{"formula": "tetragonal diplatinum silicide", "case": "(101) slab, 9.8-Å-thick slab", "xc": "PET-OMat-S (machine-learned potential)", "surface energy [J/m^2]": 1.27}
{"formula": "AgKGeF₆", "sg": "F4̄3m, #216", "case": "neutral Ge vacancy (V_Ge), 36-atom simulation cell", "xc": "DFT-PBE", "calculated width of the largest electronic gap close to EF [eV]": 3.129, "calculated HOMO-LUMO gap [eV]": 0.000}
{"formula": "GeSi₁₁", "sg": "P3m1, #156", "case": "N on the Ge site (N_Ge), substituted fraction x = 1/4", "xc": "DFT (LDA)", "unit cell dimension a [Å]": 3.790, "lattice constant c [Å]": 18.73, "average of the 4 shortest interatomic distances from the doping site [Å]": 1.999, "ΔV_atom/V_atom [%]": -2.866}
{"formula": "NbS2", "sg": "P63/mmc", "case": "sheet, 3 layers", "xc": "PBE+D3(BJ)", "energy of cleavage [J/m^2]": 0.63}
{"formula": "delta′-niobium nitride", "sg": "P6₃/mmc, #194", "case": "(112̄0) slab, 10.4-Å-thick slab", "expt.": "NbN (phase not stated): work function = 3.92 eV", "xc": "DFT-PBEsol", "electron work function [eV]": 3.92}
{"formula": "Sn₂ZrHfSe₈", "sg": "C2/m, #12", "xc": "PET-OMAD-S (machine-learned potential)", "formation energy [eV/atom]": -0.79}
{"formula": "Ge₉Si", "sg": "R3m, #160", "xc": "GFN1-xTB (tight binding)", "calculated HOMO-LUMO gap [eV]": 0.057}
{"formula": "PtIr₇", "sg": "Cmmm, #65", "case": "Pd on the Pt site (Pd_Pt), substituted fraction x = 1/4", "xc": "DFT-PBEsol", "DOS near EF (about ±0.4 eV) [states/eV per atom]": 1.022}
{"formula": "Ga₂TeSe", "sg": "P6̄m2, #187", "xc": "r2SCAN+D3(BJ)", "elastic modulus C44 [GPa]": 9.42, "polycrystalline Poisson's ratio ν (Hill average)": 0.232}
{"formula": "GeSi₅C₆", "sg": "P3m1, #156", "case": "neutral Cu in an interstitial position (Cuᵢ), 48-atom simulation cell", "xc": "DFT-r2SCAN", "remark": "doubtful", "net magnetic moment of the simulation cell (spin only) [μ_B]": 0.193, "largest on-site spin moment [μ_B]": 0.005}
{"formula": "Bi₂SSeTe", "sg": "R3m, #160", "case": "freestanding sheet, layer count 3", "xc": "PBE+D3(BJ)", "remark": "doubtful", "ionization energy [eV]": 5.76}
{"formula": "In3AlGaN2As3", "sg": "Cm", "xc": "DFT-PBE", "unit cell dimension a [Å]": 20.29, "b-axis length [Å]": 3.886, "lattice constant c [Å]": 5.465, "density [g cm⁻³]": 5.545, "average nearest-neighbor distance [Å]": 2.213, "conventional unit-cell parameter β [°]": 105.3}